Computed values

With LAK, we obtain for Co3N [P6322] (spins ferromagnetic) a calculated E$_g$ of 0.0 eV.

Calculations on tetragonal Ta$_2$NbMo$_3$ [P4/mmm] with DFT (r2SCAN) yield an a-axis lattice constant of 3.216 Å, a c of 9.674 Å, a calculated density of 12.32 g/cc and an average nearest-neighbor distance of 2.786 Å.

Calculations on trigonal GaAlNBi [P3m1] with PET-MAD-S 1.6 (machine-learned potential) yield a lowest zone-centre optic mode frequency (negative when imaginary) of 50.28 1/cm.

With hybrid DFT (HSE06), we obtain for TiSi4C5 [R3m] a calculated E$_g$ (direct) of 1.995 eV.

Calculations on orthorhombic Ge$_3$SnS$_3$Te [Amm2] with hybrid DFT (HSE06) (remark: doubtful: it includes the strain energy of another functional's geometry) yield a ΔH$_f$ of -0.1 eV/atom.

Calculations on orthorhombic BaGa$_2$Te$_4$ [Cccm] (with the lattice vectors of SrGa$_2$Te$_4$) with DFT (r2SCAN) yield a calculated E$_g$ of 0.8 eV.

Calculations on Ti2SiN [R-3m] (on the lattice of Ti2GeN) with rev-vdW-DF2 yield a calculated E$_g$ of 0.0 eV.

Calculations on monoclinic TiPd$_2$Cu$_4$ [C2/m] (with the lattice vectors of TiPd$_2$Au$_4$) with DFT-PBEsol yield an electronic DOS in a window of about ±0.2 eV centered on the Fermi energy of 0.524 states/eV per atom.

Calculations on C7H5Br2NO2 [P-1] with optB88-vdW (remark: doubtful) yield an electron effective mass m* of 5.97 m₀.

Calculations on hexagonal PdNiSn [P-62m] with AM05 (remark: doubtful) yield an electronic DOS in a window of about ±0.2 eV centered on the Fermi energy of 0.381 states/eV per atom.

Calculations on α-La$_2$WO$_6$ (-2.25% biaxial strain parallel to (001)) with hybrid DFT (HSE06) yield a calculated E$_g$ (direct) of 4.372 eV.

With hybrid DFT (HSE06), we obtain for orthorhombic In$_2$AsPS$_6$ [Pmmm] a calculated density of 3.274 g/cc, an average nearest-neighbor distance of 2.313 Å, an a-axis lattice constant of 7.190 Å, a lattice constant b of 8.138 Å and a c of 9.152 Å.

Calculations on rhombohedral Co$_5$Pd$_3$ [R3m] (without spin polarization) with optPBE-vdW yield an electronic DOS in a window of about ±0.2 eV centered on the Fermi energy of 2.566 states/eV per atom.

With r2SCAN+D3(BJ), we obtain for triclinic C$_2$H$_7$ClN$_4$O$_4$S [P-1] a calculated E$_g$ (direct) of 3.611 eV.

Calculations on C14H14Cl2HgN2O [P-1] (at 3 GPa) with rVV10 (remark: doubtful) yield an electron effective mass m* of 2.30 m₀.

With PET-OMAD-S (machine-learned potential), we obtain for SrCaMg2Zn2Ge4 [C222] a mean atomic volume of 21 Å3/atom.